Calculated properties

DD-r²SCANH with spin-orbit coupling run on zinc aluminate spinel (Fd-3m, no. 227) finished: DD-r2SCANH minimum direct gap minus fundamental gap = 0.00 eV
DFT-r2SCAN run on orthorhombic BaSrLaInO5 (Pnma, no. 62) finished: formation enthalpy = -2.8 eV per atom